Within PBEsol ΔSCF on r2SCAN+rVV10 geometries, a surface O atom (bonded to 2 H and 2 La; donating 2 H bonds to O; 0.3 Å above the adsorbate-free surface's top heavy atom) beside intact adsorbed hexafluoroacetylacetone (enol) on hydroxylated hexagonal La2O3(0001), with 10.0 OH per nm² (coverage 0.83 per nm²) (remark: its lab check passed, but had no case like this; one of several forms of this termination; the surface is metastable, as it has a lower form; a bond of the surface opens; a little less sure, as it converged slowly) is found to have a core-level O 1s binding energy (from the vacuum level of the adsorbate-free surface, calibrated to one measured line) of 536.42 eV.
Within r2SCAN ΔSCF on r2SCAN+rVV10 geometries, a surface O atom (bonded to H and Si, and to B of the adsorbate; donating an H bond to O; 0.2 Å below the adsorbate-free surface's top heavy atom) beside intact adsorbed BH3 on α-SiO₂(0001) (quartz) with 9.7 geminal Si–OH groups per nm² (at a coverage of 0.70/nm²) (remark: its lab check passed, but had no case like this) is found to have a core-level O 1s binding energy (from the vacuum level of the adsorbate-free surface, calibrated to one measured line) of 539.18 eV, a core-level O 1s binding-energy shift (relative to the substrate's own line) of 1.18 eV, an initial-state part of the O 1s shift (relative to the substrate's own line) of 0.97 eV and a final-state (screening) part of the O 1s shift (relative to the substrate's own line) of 0.21 eV.
Within HSE06 ΔSCF on r2SCAN+rVV10 geometries, an O atom (in C9H21O3Ti; bonded to C and Ti; one of 2 alike) of the adsorbed product of the step O-H* + Ti(OiPr)4 → O-Ti(OiPr)3* + iPrOH on hydroxylated wurtzite ZnO(0001) with a bridging OH density of 5.6 × 10¹⁴ cm⁻² (at a coverage of 0.92/nm²) (remark: its lab check passed, but had no case like this; the slab has an unscreened polarization field; the slab's own field lowers the top's lines by roughly 0.2 eV against the substrate's; the product may have lower forms) is found to have a core-level O 1s binding energy (from the vacuum level of the adsorbate-free surface, calibrated to one measured line) of 533.29 eV and a core-level O 1s binding-energy shift (relative to the substrate's own line) of 0.18 eV.
A surface O atom (bonded to H and 2 Hf, and to Hf of the adsorbate; donating an H bond to O; 0.5 Å below the adsorbate-free surface's top heavy atom) beside intact adsorbed HfCl4 on hydroxylated monoclinic HfO₂(001) surface (7.6 bridging OH/nm²) (at a coverage of 0.95/nm²) was studied in PBEsol ΔSCF on r2SCAN+rVV10 geometries (remark: its lab check passed, but had no case like this; partly dissociated, with a bond stretched by over 18%), where its core-level O 1s binding energy (from the vacuum level of the adsorbate-free surface, calibrated to one measured line) equals 536.65 eV and its core-level O 1s binding-energy shift (relative to the substrate's own line) equals 1.24 eV.